{"formula": "1T-VTe₂", "sg": "P3̄m1", "xc": "r2SCAN", "DOS within ~0.2 eV of E_F [states/eV per atom]": 0.734, "mean Fermi velocity ⟨v_F⟩ [10⁵ m/s]": 2.430, "spin polarization around the Fermi energy [%]": 73.75, "largest local magnetic moment (spin contribution) [Bohr magnetons]": 1.637}